First-principles data

- Y2Ni4Al5 in No. 69: r2SCAN meta-GGA field gradient Vzz (Y) 8.47 ×10²¹ V/m², field gradient's asymmetry (Y) 0.06, field gradient Vzz (Ni) 1.93 ×10²¹ V/m², field gradient's asymmetry (Ni) 0.66, quadrupole coupling size (Ni) 7.54 MHz, highest NQR line (Ni) 4.03 MHz
- La2ScAu4Al3 in No. 115: r2SCAN meta-GGA plasma frequency 3.27 eV, rms Fermi velocity 3.87 ×10⁵ m/s, resistivity times mean free path 19.6 ×10⁻¹⁶ Ω m², lowest plasma frequency 2.20 eV, highest plasma frequency 3.68 eV, resistivity times mean free path along best axis 15.6 ×10⁻¹⁶ Ω m²
- Co2Zn in No. 139: r²SCAN + spin-orbit coupling spin magnetisation 1.09 T
- Mg3Co4Si4 in No. 217: r2SCAN meta-GGA nearest neighbours (Co–Si) 2.13 Å, nearest neighbours (Mg–Si) 2.81 Å
- Te in R-3: r²SCAN+rVV10 bulk modulus 21 GPa; vs experimental value: Te (P3121): bulk modulus = 23 GPa (298 K)
- Sr4PdIn in No. 15: r2SCAN meta-GGA energy of formation -0.40 eV/atom
- Ca5Pd in No. 51: r2SCAN meta-GGA reflectance (450 nm) 52 %, reflectance (550 nm) 67 %, reflectance (633 nm) 73 %, reflectance (650 nm) 74 %
- SrMoNiP2 in No. 119: r2SCAN meta-GGA field gradient Vzz (P) 4.01 ×10²¹ V/m², field gradient's asymmetry (P) 0.49